amorphous In-Zn-O with In:Zn = 1:1, Zn atom (neighbours O at 1.87 and 1.91 Å; H at 1.66 Å; nearest metal Zn at 2.78 Å; 1.66 Å from the defect) at an O vacancy holding one H (charge 0; as H on metal; the missing O was bonded to 1 In and 2 Zn; nearest metals Zn at 1.8 Å, Zn at 1.9 Å, In at 2.7 Å, Zn at 3.2 Å and Zn at 3.7 Å) | LAK on r2SCAN geometries (remark: not checked against measurements; a learned potential made the glass; the isotropic part lacks core polarization; this form is never the stable one in HSE06) | Fermi contact term a_iso for ⁶⁷Zn: -12.2 MHz | principal value of A(⁶⁷Zn) with the smallest magnitude: -4.4 MHz | zinc-67 principal hyperfine parameter A of intermediate magnitude: -15.0 MHz | largest-magnitude principal component of the zinc-67 hyperfine interaction: -17.2 MHz